Calculated properties

pyrite-type GeN2 [Pa-3] (biaxially strained by +1.5% in the (001) plane) was studied in r2SCAN, where its volume equals 8.7 Å³ per atom.
aluminum monotelluride [Fm-3m] (uniaxially strained by -0.75% along [001]) was studied in r2SCAN, where its volume equals 24.8 Å³ per atom.
Cd2SiS4 [I-42m] (uniaxially strained by +1% along [100]) was studied in r2SCANh, where its calculated smallest direct gap equals 3.671 eV.
Within PET-MAD-S 1.6 (machine-learned potential), La4Ru4Si3Ge [I4mm] (under 0.5 GPa) is found to have a volume of 21.5 Å³ per atom.
Within r2SCAN, Y3Ru2Ni [P4/mmm] (biaxially strained by -1% in the (110) plane) is found to have an energy relative to the unstrained cell of 2.224 meV/atom and a mean in-plane stress, positive in tension of -1.886 GPa.
AgCu2InSe4 [I-42m] (lattice fixed to that of AgCd2InSe4) was studied in PET-MAD-S 1.6 (machine-learned potential), where its lowest optical phonon at the zone centre (negative if imaginary) equals 45.45 cm⁻¹.
Within HSE06, CaGa3Al4 [P4/mmm] is found to have a volume of 19.8 Å³ per atom.
Al3B2P3As2 [R3m] (biaxially strained by -1.5% in the (0001) plane) was studied in HSE06 (remark: without LO-TO splitting), where its highest zone-center phonon frequency equals 759 cm⁻¹.
Within PBEsol+SOC, MnCo2 [Fd-3m] is found to have a density of states within about 0.2 eV of the Fermi level of 1.102 states/eV per atom, a largest spin moment on one atom of 3.461 μB and a largest orbital moment on one atom, in size of 0.085 μB.
WAl [I4_1/amd] was studied in PBEsol, where its density equals 11.73 g/cm³, its mean distance to the nearest neighbour equals 2.686 Å, its lattice constant a equals 4.408 Å, its lattice constant c equals 6.144 Å and its shortest distance from W to another atom equals 2.686 Å.
Sc2PtO2 [I4/mmm] was studied in PBEsol, where its calculated band gap equals 0.00 eV.
Pd5Al [C2/m] was studied in PET-MAD-S 1.6 (machine-learned potential), where its formation energy equals -0.44 eV per atom.
Measurements on As2S3 (P21/c) find a band gap of 2.5 eV (monoclinic). Within HSE06+D3(BJ), orpiment (diarsenic trisulfide) is found to have a calculated band gap of 2.80 eV.
Within r2SCAN+SOC, V2PdSi2 [Immm] is found to have a volume of 13.6 Å³ per atom.
Within HSE06+BSE, Zn4SiGeO8 [F-43m] is found to have a refractive index at 589 nm with excitons of 1.934.
Within PBEsol, In2B2AsSb3 [Pmm2] is found to have a density of states within about 0.2 eV of the Fermi level of 0.183 states/eV per atom.
Ca3Al2S6 [R3] was studied in r2SCAN+rVV10, where its hole mass (harmonic mean over directions) equals 4.087 m_e.
Within PBEsol on HSE06 bands with spin–orbit coupling, B2NP [P-4m2] (biaxially strained by +3% in the (110) plane) (remark: doubtful: the k-mesh, or the interpolation on it, may be too coarse) is found to have an electron mobility at 300 K (mean over directions) of 188.9 cm²/(V s), an electron mobility at 300 K (in the strained plane, on average) of 256.3 cm²/(V s), an electron mobility at 300 K (normal to the strained plane) of 54.16 cm²/(V s), a hole mobility at 300 K (mean over directions) of 335.1 cm²/(V s), a hole mobility at 300 K (in the strained plane, on average) of 361.5 cm²/(V s) and a hole mobility at 300 K (normal to the strained plane) of 282.3 cm²/(V s).
Within r2SCAN+SOC, CsRbTeF6 [P3] (biaxially strained by -0.5% in the (0001) plane) is found to have an energy relative to the unstrained cell of 0.125 meV/atom and a mean in-plane stress, positive in tension of -0.214 GPa.
Within PET-OMAD-S (machine-learned potential), B2 nickel monoaluminide (remark: without LO-TO splitting) is found to have a highest zone-center phonon frequency of 297 cm⁻¹.
Within r2SCAN, BaAg2PtAu [I4mm] (on the lattice of BaMg2PtAu) is found to have a resistivity at 300 K of 16.7 μΩ cm.
Within MACE-MPA-0 (machine-learned potential), CrAgSe4 [P2/m] is found to have a volume of 23.7 Å³ per atom.
AlB3N4 [P-4m2] (+3% uniaxial strain along [110]) was studied in vdW-DF3-opt1, where its volume equals 7.1 Å³ per atom.
Within r2SCAN, BaAlAu2Zn [I-4m2] is found to have a density of 8.984 g/cm³, a mean distance to the nearest neighbour of 2.794 Å, a lattice constant a of 4.467 Å, a lattice constant c of 11.55 Å and a mean distance from the Al site to its 4 nearest neighbours of 2.615 Å.
Within LDA, Sc2InS [R3m] is found to have a volume of 19.7 Å³ per atom.
TiSnO4 [I-4m2] (SL with (m, n) = (1, 1)) was studied in r2SCAN0, where its calculated band gap equals 5.02 eV.
Hf2Mo3Pt [R-3m] was studied in PET-OMAD-S (machine-learned potential), where its shear modulus (Hill average) equals 91.81 GPa, its Young's modulus (Hill average) equals 239.7 GPa, its elastic constant C11 equals 329.0 GPa, its elastic constant C12 equals 162.3 GPa, its elastic constant C13 equals 125.1 GPa and its elastic constant C33 equals 363.2 GPa.
NiPt4Al5 [P4/mmm] was studied in r2SCAN, where its calculated band gap equals 0.00 eV.
Within PET-OMat-S (machine-learned potential), Ag4CuNCl2 [Immm] (remark: without LO-TO splitting) is found to have a highest zone-center phonon frequency of 743 cm⁻¹.
Within HSE06, Sc3Zn2Ga [P-3m1] (biaxially strained by +1.6% in the (0001) plane) is found to have a volume of 19.3 Å³ per atom.
Within PET-OMAD-S+D3(BJ) (machine-learned potential), SrCaNI [R-3m] is found to have a volume of 22.9 Å³ per atom.
Within r2SCAN+SOC, Ca4Cu3AuGa2 [Cm] (biaxially strained by +1% in the (001) plane) is found to have a density of states within about 0.2 eV of the Fermi level of 0.460 states/eV per atom, an energy relative to the unstrained cell of 1.612 meV/atom and a mean in-plane stress, positive in tension of 1.163 GPa.